DFT results

Task: estimate the PET-OMat-S (machine-learned potential) result for LaRu<sub>2</sub>In<sub>2</sub>B (space group P4/mmm).
Answer: lowest zone-center optical phonon frequency (negative if imaginary) 66.74 cm-1

Q: What does PBEsol give for Co<sub>3</sub>Pd<sub>2</sub> (space group P4/mmm)?
A: The lowest zone-center optical phonon frequency (negative if imaginary) is 62.76 cm-1.